First-principles data

crystal; space group; system; theory; remark; result
AgAuCuSbTe4; #16; constrained to the AgAuCuVTe4 lattice; PET-MAD-S 1.6 (machine-learned potential); -; lowest optical phonon frequency at Γ (imaginary shown as negative) -39.84 cm^-1
MgHg3S2Te2; R3m; -; PET-OMAD-S (machine-learned potential); -; lowest optical phonon frequency at Γ (imaginary shown as negative) 14.00 cm^-1
copper zinc zirconium selenide (Cu2ZnZrSe4); #121; +4.5% shear deformation between [001] and [100]; PBEsol; -; lowest optical phonon frequency at Γ (imaginary shown as negative) 39.81 cm^-1
GeSiC2; #160; +0.5% [0001] uniaxial strain; PBEsol; -; "lowest optical phonon frequency at Γ (imaginary shown as negative) 164.8 cm^-1; directionally averaged lattice thermal conductivity κ_L at 300 K 184.8 W/(m·K); basal-plane (⊥ c) lattice thermal conductivity at T = 300 K 211.6 W/(m·K); c-axis lattice thermal conductivity at 300 K 131.1 W/(m·K); average lattice thermal conductivity of the isotopically pure crystal at 300 K 235.7 W/(m·K)"
intermetallic FeGa; #63; -; HSE06; not the ground state; lowest optical phonon frequency at Γ (imaginary shown as negative) 49.02 cm^-1
lead(IV) chloride; #15; P = 1.5 GPa; MACE-MPA-0+D3(BJ) (machine-learned potential); -; lowest optical phonon frequency at Γ (imaginary shown as negative) 45.44 cm^-1
Rb2CuAuC4; Pmmm; at 1.5 GPa; MACE-MPA-0 (machine-learned potential); -; lowest optical phonon frequency at Γ (imaginary shown as negative) 32.26 cm^-1
Ti8CN; Fm-3m; -; PBEsol; -; lowest optical phonon frequency at Γ (imaginary shown as negative) 87.90 cm^-1
D03 triiron silicide; -; -2.4% [001] uniaxial strain, lateral dimensions fixed; PET-OMat-S (machine-learned potential); -; lowest optical phonon frequency at Γ (imaginary shown as negative) 263.2 cm^-1
Cd3HgS2Se2; R3m; +2% biaxial strain in the (10-10) plane; PET-MAD-S 1.6 (machine-learned potential); -; lowest optical phonon frequency at Γ (imaginary shown as negative) 22.66 cm^-1
cesium lutetium selenide (CsLuSe2); #194; -; PBEsol; -; "lowest optical phonon frequency at Γ (imaginary shown as negative) 30.80 cm^-1; mean high-frequency relative permittivity 6.010; polarization-averaged long-wavelength refractive index 2.451; signed birefringence (n_ε − n_ω) -0.189"
In8PAs3Sb4; #160; -; PBEsol; "metallic, and in good metals electrons carry most of the heat; the lattice part leaves out scattering by electrons, so may be too high"; "lowest optical phonon frequency at Γ (imaginary shown as negative) 19.28 cm^-1; directionally averaged lattice thermal conductivity κ_L at 300 K 6.789 W/(m·K); basal-plane (⊥ c) lattice thermal conductivity at T = 300 K 7.240 W/(m·K); c-axis lattice thermal conductivity at 300 K 5.885 W/(m·K); average lattice thermal conductivity of the isotopically pure crystal at 300 K 6.807 W/(m·K)"